DFT results

With r²SCAN+rVV10, we obtain for CuGeAsTe (R3m) a nearest neighbours (Cu–As) of 2.34 Å, a nearest neighbours (Cu–Te) of 2.49 Å and a nearest neighbours (Ge–As) of 2.55 Å.
With HSE06, we obtain for an O-site vacancy complexed with a Hf-site vacancy (VO–VHf) in o-HfO2 (#29) (remark: v_Hf–v_O(-4) may not be converged) a transition level above valence band (-3/-4) of 5.48 eV and a transition level below conduction band (-3/-4) of 0.60 eV.
Calculations on SnTl3Cl7 (#8) with r²SCAN+rVV10 yield an exfoliation energy without relaxing the layer of 35.5 meV/Å², a layer spacing in the crystal of 6.89 Å and a shortest contact between layers of 3.33 Å.
Calculations on Al substituting for Ge (AlGe) in GeS2 (#137) with DD-RSH-CAM (remark: further charges may be stable) yield a transition level above valence band (0/-1) of 0.84 eV and a transition level below conduction band (0/-1) of 1.97 eV.